Simulation summary

At the r2SCAN level, one Cl atom captured by the Ti monovacancy in TiB2 (space group P6/mmm) (Cl with 6 B and 2 Ti neighbors) (remark: not checked against measurements) shows a binding energy of interstitial Cl to the vacancy (positive if they attract, without zero-point energy) of 6.76 eV and a binding energy of interstitial Cl to the vacancy (positive if they attract, with zero-point energy) of 6.80 eV.

According to r²SCAN+rVV10 on rescaled r²SCAN geometries, one Cl atom captured by the Zr monovacancy in ZrB2 (space group P6/mmm) (Cl with 4 B and 2 Zr neighbors) (remark: not checked against measurements) has a binding energy of interstitial Cl to the vacancy (positive if they attract, without zero-point energy) of 7.33 eV and a binding energy of interstitial Cl to the vacancy (positive if they attract, with zero-point energy from r2SCAN) of 7.38 eV.